We ran r²SCAN+rVV10 on MgCdS$_2$ (magnesium cadmium sulfide) (space group P3m1) (temperature: 300) and found that its lattice thermal conductivity along c at 300 K by the Boltzmann equation in r2SCAN is 2.94 W/(m K).

We ran r2SCAN on B1 calcium selenide (temperature: 300) and found that its lattice thermal conductivity along c at 300 K by the Boltzmann equation in r2SCAN is 16.30 W/(m K).

When Be$_3$TeSe$_2$ (space group Cc) (temperature: 300) is calculated with r²SCAN+rVV10, the lattice thermal conductivity along c at 300 K by the Boltzmann equation in r2SCAN is 44.27 W/(m K).

We ran r2SCAN on RbSn$_3$Sb$_3$ (rubidium tin antimonide) (space group Pnma) (temperature: 300) and found that its lattice thermal conductivity along c at 300 K by the Boltzmann equation in r2SCAN is 0.19 W/(m K).

When ZnBe$_{15}$O$_{16}$ (zinc beryllium oxide) (space group P3m1) (temperature: 300) is calculated with r2SCAN, the lattice thermal conductivity along c at 300 K by the Boltzmann equation in r2SCAN is 47.15 W/(m K).

We ran r²SCAN+rVV10 on tetragonal Tl2HgSnTe4 (space group I-42m, tetragonal) (temperature: 300) and found that its lattice thermal conductivity along c at 300 K by the Boltzmann equation in r2SCAN is 0.43 W/(m K).

We ran r²SCAN+rVV10 on CuCdBe$_2$AlTe$_5$ (space group P1) (temperature: 300) and found that its lattice thermal conductivity along c at 300 K by the Boltzmann equation in r2SCAN is 7.17 W/(m K).

We ran r2SCAN on LiTaO$_2$ (lithium tantalum oxide) (space group P6$_3$/mmc) (temperature: 300) and found that its lattice thermal conductivity along c at 300 K by the Boltzmann equation in r2SCAN is 8.03 W/(m K).

We ran r2SCAN on Lu$_3$YO$_6$ (lutetium yttrium oxide) (space group R3) (temperature: 300) and found that its lattice thermal conductivity along c at 300 K by the Boltzmann equation in r2SCAN is 10.93 W/(m K).

When Mo$_2$Se$_3$S (space group P$\bar{6}$m2) (temperature: 300) is calculated with r²SCAN+rVV10, the lattice thermal conductivity along c at 300 K by the Boltzmann equation in r2SCAN is 1.29 W/(m K).

We ran r²SCAN+rVV10 on LaIr$_4$Sn$_2$GeSb$_9$ (space group P1) (temperature: 300) and found that its lattice thermal conductivity along c at 300 K by the Boltzmann equation in r2SCAN is 3.05 W/(m K).

We ran r2SCAN on LaSbSiO$_6$ (space group P6$_3$22) (temperature: 300) and found that its lattice thermal conductivity along c at 300 K by the Boltzmann equation in r2SCAN is 10.29 W/(m K).

We ran r2SCAN on wurtzite aluminum nitride (space group P6$_3$mc) (temperature: 300, grain: 20) and found that its lattice thermal conductivity along c at 300 K by the Boltzmann equation in r2SCAN is 311.67 W/(m K). When it is measured, the thermal conductivity is 250 W/(m K) (ceramic).

We ran r²SCAN+rVV10 on Se$_8$S (space group P2/c) (temperature: 300) and found that its lattice thermal conductivity along c at 300 K by the Boltzmann equation in r2SCAN is 0.44 W/(m K).

When ScAlTiO$_5$ (scandium aluminum titanium oxide) (space group Pnma) (temperature: 300) is calculated with r2SCAN, the lattice thermal conductivity along c at 300 K by the Boltzmann equation in r2SCAN is 8.69 W/(m K).

When tellurobismuthite (bismuth(III) telluride) (temperature: 300) is calculated with r²SCAN+rVV10, the lattice thermal conductivity along c at 300 K by the Boltzmann equation in r2SCAN is 0.74 W/(m K). Experimentally, Bi2Te3 (R-3m) has a thermal conductivity of 0.7 W/(m K) (rhombohedral, along c, approximate value).

When ZnBe$_5$O$_6$ (zinc beryllium oxide) (space group P31m) (temperature: 300) is calculated with r2SCAN, the lattice thermal conductivity along c at 300 K by the Boltzmann equation in r2SCAN is 47.24 W/(m K).

When YIn$_2$Ga$_3$O$_9$ (yttrium indium gallium oxide) (space group P6$_3$cm) (temperature: 300) is calculated with r2SCAN, the lattice thermal conductivity along c at 300 K by the Boltzmann equation in r2SCAN is 14.72 W/(m K).

When mazorite (barium orthophosphate) (temperature: 300) is calculated with r2SCAN, the lattice thermal conductivity along c at 300 K by the Boltzmann equation in r2SCAN is 2.15 W/(m K).

We ran r²SCAN+rVV10 on Be5Se4S (space group R3m) (temperature: 300) and found that its lattice thermal conductivity along c at 300 K by the Boltzmann equation in r2SCAN is 30.17 W/(m K) and its rise in the lattice thermal conductivity in r2SCAN with dispersion forces at 300 K with one isotope of each element is 70.5 %.

When WFeGe (tungsten iron germanide) (space group F$\bar{4}$3m) (temperature: 300) is calculated with r²SCAN+rVV10, the lattice thermal conductivity along c at 300 K by the Boltzmann equation in r2SCAN is 36.13 W/(m K) and the rise in the lattice thermal conductivity in r2SCAN with dispersion forces at 300 K with one isotope of each element is 5.0 %.

We ran r²SCAN+rVV10 on PdGeS (space group P213) (temperature: 300) and found that its lattice thermal conductivity along c at 300 K by the Boltzmann equation in r2SCAN is 19.95 W/(m K).

We ran r²SCAN+rVV10 on BiGeTe$_3$ (space group R$\bar{3}$) (temperature: 300) and found that its lattice thermal conductivity along c at 300 K by the Boltzmann equation in r2SCAN is 0.77 W/(m K).

We ran r2SCAN on AgAs$_2$ (silver arsenide) (space group P2$_1$/c) (temperature: 300) and found that its lattice thermal conductivity along c at 300 K by the Boltzmann equation in r2SCAN is 1.14 W/(m K).